At the r2SCAN level, the cobalt palladium boride CoPdB2 in #38 shows a calculated band gap of 0.00 eV. According to AM05, defect chalcopyrite ZnGa2Te4 in I-4 (remark: doubtful: it includes the strain energy of another functional's geometry) has a ΔHf of -0.31 eV atom⁻¹.